First-principles data

Crystal & System & Method & Remark & Integrated s spin density within the atom's PAW sphere [electrons] \\
\hline
amorphous 4:1:1 indium-gallium-zinc oxide & H atom (neighbours Ga at 1.79 Å (which has 4 O), In at 1.84 Å (5 O); nearest O at 2.47 and 2.49 Å) at an O vacancy with one H 4.2 Å away (charge 0; as H on metal; the missing O was bonded to 1 In and 2 Ga; the metals nearest to the vacant site are In at 1.9 Å, Zn at 2.0 Å, In at 2.4 Å, In at 2.5 Å and Ga at 3.4 Å) & LAK on r2SCAN geometries & a learned potential made the glass; the structure isn't a minimum in HSE06; this form is never the stable one in HSE06 & 0.002 \\